DFT results

| formula | system | functional | remark | log10 of the rate constant of the reaction from the adsorbed state in s⁻¹ (250 °C) |
|---|---|---|---|---|
| TiN (100), bare | reaction RuCpEt(CO)2 → Ru(C5H5)(CO)2* + Et* (RuCpEt(CO)2 = dicarbonyl(cyclopentadienyl)(ethyl)ruthenium) at a full inhibitor layer of aniline (bound by aniline → C6H6N* + ½ H2; 4.5 per nm²), cell footprint 1.78 nm², gas pressure set to 10 Pa | transition-state theory on rev-vdW-DF2//r2SCAN+rVV10 | not checked against measurements; from a constrained structure, not a true saddle; the inhibitors move aside, over an unknown barrier; with estimated vibrations | -30.4 |
| clean (0001) surface of ruthenium | reaction Hf(NMe2)4 → C8H23HfN4* + H* (by C-H scission; Hf(NMe2)4 = tetrakis(dimethylamido)hafnium) at a full inhibitor layer of octylphosphonic acid (bound by OctPO3H2 → PC8H18O3* + ½ H2; 5.7 per nm²), less one molecule per cell,, cell footprint 1.57 nm², gas pressure set to 10 Pa | transition-state theory on rev-vdW-DF2//r2SCAN+rVV10 | not checked against measurements; from a constrained structure, not a true saddle; the reference layer relaxed to a lower form; with estimated vibrations | -55.2 |